- Bi2InSbTe6, Sn substituting for Bi (site 1 of 2) in a sheet, 1 in 4: r²SCAN calculated largest gap near EF 0.223 eV, calculated energy gap between occupied and unoccupied states 0.000 eV
- t-elemental selenium, neutral vacancy (V(Se)), vs. pure elements, 27 atoms/cell: PBEsol (remark: doubtful) formation enthalpy 1.21 eV
- RhAl3 [P4/mmm], (110) surface, 10.1 Å film: WC D(E) averaged from about 0.2 eV below to about 0.2 eV above EF 0.601 states/eV per atom
- 211 MAX phase Zr₂CAl, (101̄0) face, t_film = 8.5 Å: r²SCAN specific surface energy 2.22 J/m²